Computed values

With r2SCAN, we obtain for Nb₂V₉SiB₆ [P4/mcc, tetragonal] a volume of 11.0 Å³/atom.